{"compound": "Gd2S3-type Y2O3", "space_group": "Pnma", "method": "DFT (r2SCAN)", "r2SCAN gap without the coupling [eV]": 3.30, "lab value": "Y2O3 (Ia-3): band gap 5.6 eV (approximate value)"}
{"compound": "LaCu4Ag", "space_group": "F-43m", "method": "DFT (r2SCAN)", "interband ε2 (3 eV)": 13, "interband ε2 (5 eV)": 7.7}
{"compound": "BaAu₃P", "space_group": "Cmcm, No. 63", "method": "DFT (r2SCAN)", "interband ε2 (3 eV)": 8.4, "interband ε2 (5 eV)": 6.3}
{"compound": "Mn₅C₂", "space_group": "C2/c, No. 15", "method": "r²SCAN + spin-orbit coupling", "spin magnetisation [T]": 0.20}